First-principles data

Task: estimate the r2SCAN-D4//ωB97X-D3(BJ) result for gaseous FeO(OH)2 (name: dihydroxooxoiron) (remark: not checked against measurements).
Answer: vertical ionisation energy (VIE) 9.99 eV, vertical electron affinity (VEA) 1.91 eV and vertical detachment energy (VDE) of the anion 2.89 eV

Q: What does r2SCAN-D4//ωB97X-D3(BJ) give for gaseous CuCl(PH3) (name: chloro(phosphine)copper) (remark: not checked against measurements)?
A: The vertical ionisation energy (VIE) is 9.13 eV, the electron affinity (adiabatic) is 0.30 eV and the vertical detachment energy (VDE) of the anion is 0.85 eV.